Simulation summary

Calculations on substitutional Cd on the Cu site (Cd$_{\mathrm{Cu}}$) in AgCu (P4/nmm, #129) (12.5% Cd doping) with r2SCAN meta-GGA yield a lattice parameter along the a axis of 2.883 angstrom, a cell parameter along the c axis of 7.199 angstrom, an average distance from the dopant site to its 12 nearest neighbors of 2.786 angstrom and a change in cell volume per atom of 3.834 %.
Calculations on substitutional Cu on the Hg site (Cu$_{\mathrm{Hg}}$) in zinc blende mercury(II) telluride (1 out of 16) with r2SCAN meta-GGA yield a lattice parameter along the a axis of 6.519 angstrom, an average distance from the dopant site to its 4 nearest neighbors of 2.579 angstrom and a change in cell volume per atom of -2.522 %.
Calculations on substitutional Zn on the Cu site (Zn$_{\mathrm{Cu}}$) in cuprite (red copper oxide) (1 out of 16) with r2SCAN meta-GGA yield a lattice parameter along the a axis of 4.283 angstrom, an average distance from the dopant site to its 2 nearest neighbors of 1.960 angstrom and a change in cell volume per atom of 1.260 %.
Calculations on substitutional Br on the I site (Br$_{\mathrm{I}}$) in matlockite-type BaFI (1 out of 8) with GGA-PBE yield a lattice parameter along the a axis of 4.626 angstrom, a cell parameter along the c axis of 8.374 angstrom, an average distance from the dopant site to its 18 nearest neighbors of 3.998 angstrom and a change in cell volume per atom of -1.622 %.
Calculations on CN$_{2}$NbW$_{2}$ (P-6m2, #187) with DFT-LDA yield a lattice parameter along the a axis of 2.888 angstrom, a cell parameter along the c axis of 8.471 angstrom, a mass per unit volume of 13.59 g/cm^3, a nearest-neighbor distance averaged over all atoms of 2.176 angstrom and a minimum distance between any two atoms of 2.168 angstrom.
Calculations on Pb substituting for Mo (next to 4 Mo and 4 Ta) in TaMo5 (Cmmm) (20% Pb) with r2SCAN meta-GGA yield a lattice parameter along the a axis of 4.566 angstrom, a cell parameter along the c axis of 3.354 angstrom, an average distance from the dopant site to its 8 nearest neighbors of 2.866 angstrom and a change in cell volume per atom of 7.247 %.
Calculations on Os (P63/mmc) with GGA-PBEsol yield a lattice parameter along the a axis of 2.730 angstrom, a cell parameter along the c axis of 4.310 angstrom, a mass per unit volume of 22.72 g/cm^3, a nearest-neighbor distance averaged over all atoms of 2.670 angstrom and a mean bond length at the Os site for 12-fold coordination of 2.700 angstrom. As measured, it has a = 2.735, c = 4.319 Å (hcp, 293 K) and a density of 22.5 g/cm³ (at STP).
With PBE+D3(BJ), we obtain for orthorhombic Mo3ReS8 (Pmm2) a lattice parameter along the a axis of 3.134 angstrom, a unit-cell edge length b of 12.06 angstrom and a cell parameter along the c axis of 5.452 angstrom.
Calculations on CuAu-I Al$_{0.5}$Ga$_{0.5}$As with GGA-PBE yield a lattice parameter along the a axis of 4.062 angstrom and a cell parameter along the c axis of 5.723 angstrom.
With GGA-PBE, we obtain for N substituting for O (site 3 of 3) in HfSn3O8 (C2/m) (4.17% N) a lattice parameter along the a axis of 9.705 angstrom, a unit-cell edge length b of 6.497 angstrom, a cell parameter along the c axis of 4.852 angstrom, an average distance from the dopant site to its 3 nearest neighbors of 2.138 angstrom and a change in cell volume per atom of 0.631 %.
Calculations on substitutional As on the S site (As$_{\mathrm{S}}$) in zinc monosulfide (Cmc2$_{1}$, #36) (6.25% As doping, -1% biaxial strain in the (10-10) plane) with GGA-PBE yield a lattice parameter along the a axis of 3.808 angstrom, a unit-cell edge length b of 6.774 angstrom, a cell parameter along the c axis of 6.244 angstrom, an average distance from the dopant site to its 4 nearest neighbors of 2.423 angstrom and a change in cell volume per atom of 0.867 %.
Calculations on substitutional S on the N site (S$_{\mathrm{N}}$) (site 2 of 2) in CN$_{3}$Zr$_{4}$ (C2/m, #12) (8.33% S doping) with r2SCAN meta-GGA yield a lattice parameter along the a axis of 12.47 angstrom, a unit-cell edge length b of 3.241 angstrom, a cell parameter along the c axis of 5.609 angstrom, an average distance from the dopant site to its 6 nearest neighbors of 2.474 angstrom and a change in cell volume per atom of 2.878 %.